First-principles data

At the rev-vdW-DF2 level, the reaction cyclo[CH(SiI)CHCHCHCH]* → (Cp)* + SiI* on Si-terminated Mo5Si3(110) (remark: this method missed its lab check; a bond is so stretched that an adsorbate may be little more than its pieces; the barrier may be far too high, as the path may not begin at the reactant's lowest pose) shows a forward activation barrier from the adsorbed reactant of 0.81 eV.

According to optB88-vdW//rev-vdW-DF2, the reaction MoH2Cp2* → MoHCp2* + H* on Si-terminated tetragonal MoSi2(112) precovered with 3.0 (Cp) per nm² (1.65 nm² surface supercell) (remark: the same calculation in rev-vdW-DF2 missed its lab check on clean surfaces' barriers; the search may have missed a lower arrangement of the layer) has a forward activation barrier from the adsorbed reactant of 0.70 eV.

At the optB88-vdW//rev-vdW-DF2 level, the dissociation of adsorbed Al(CH3)3 into adsorbed Al(CH3)2 and CH3 on the Al-terminated NiAl(100) surface (remark: the same calculation in rev-vdW-DF2 missed its lab check; it probably has a faster way to split; an earlier saddle may be higher; the top lies below the separated reactants or products) shows a forward activation barrier from the adsorbed reactant of -0.01 eV and a transition-state energy relative to the gas-phase reactant of -1.48 eV.

According to r2SCAN+rVV10//rev-vdW-DF2, the SiHCl2–Cl bond-breaking step SiHCl3* → SiHCl2* + Cl* on Si-terminated t-WSi2(112) with 9.6 CO nm⁻² preadsorbed (1.24 nm² surface supercell) (remark: the same calculation in rev-vdW-DF2 missed its lab check on clean surfaces' barriers; the surface itself rearranges; the layer rearranges into a lower form than its reference; the layer has a lower arrangement that the search missed; counts from the reactant's rearranged layer; the top may be too high, as its layer is in a higher form than the reactant's; the search may have missed a lower arrangement of the layer; may include a further rebuilding of the surface; the layer is metastable) has a forward activation barrier from the adsorbed reactant of 1.29 eV.

At the RPBE//rev-vdW-DF2 level, the reaction Si2Cl6* → 2 SiCl3* on Si-terminated NbSi2(10-12) precovered with 13.7 Si per nm² (1.53 nm² surface supercell) (remark: the layer has a lower arrangement that the search missed; DFT didn't follow the whole path; the reactant is unbound in this method, so this means little) shows a forward activation barrier from the adsorbed reactant of 0.95 eV.

At the rev-vdW-DF2 level, the reaction Al(acac)(CH3)2* → Al(acac)(CH3)* + CH3* on Al-terminated Ni2Al3(10-11) (acac: acetylacetonate) (remark: this method missed its lab check) shows a forward activation barrier from the adsorbed reactant of 0.38 eV and a transition-state energy relative to the gas-phase reactant of -2.35 eV.

At the RPBE//rev-vdW-DF2 level, Cu–CH3NC(CH3)NCH2 bond cleavage in adsorbed Cu(CH3NC(CH3)NCH2) on Cu(111), with both fragments staying adsorbed shows a forward activation barrier from the adsorbed reactant of 0.62 eV.

At the optB88-vdW//rev-vdW-DF2 level, the reaction Cu(Me-amd)* → Cu* + Me-amd* on Al-terminated θ-CuAl2(001) precovered with 2.2 Me-amd per nm² (1.83 nm² cell, Me-amd: N,N'-dimethylacetamidinate) (remark: the same calculation in rev-vdW-DF2 missed its lab check on clean surfaces' barriers; the surface itself rearranges; it may split as it lands; the layer has a lower arrangement that the search missed; the saddle has no imaginary mode on a rigid slab) shows a forward activation barrier from the adsorbed reactant of 0.00 eV.